DFT results

Co-Cu-Ni compound Co3Cu2Ni [No. 12]
functional: SOGGA11
magnetization M: 0.84 μB per atom

hexagonal Ni3In, [0001] axis strained by -2.4%, remaining dimensions unchanged
functional: HSE06
remark: doubtful: the cell isn't fully relaxed
magnetization M: 0.40 μB per atom

Fe-Ni-Al compound Fe4NiAl2 [No. 166], P = 2 GPa
functional: MS-B86bl
magnetization M: 1.19 μB per atom

Gd-Ni-Zn compound Gd2NiZn3 [No. 25]
functional: rMS-RPBEl
magnetization M: 2.49 μB per atom